Computed values

- Si diffusion along the Σ3 (112)[1-10] symmetric tilt grain boundary in fcc Al: r2SCAN meta-GGA (remark: this method missed its lab check) migration barrier of the pair of substitutional Si and a vacancy on Al sites (along [1-10]) 0.57 eV, migration barrier of the pair of substitutional Si and a vacancy on Al sites (along [11-1]) 0.67 eV, migration barrier of the Si interstitial or interstitialcy (along [1-10]) 0.48 eV, migration barrier of the Si interstitial or interstitialcy (along [11-1]) 0.97 eV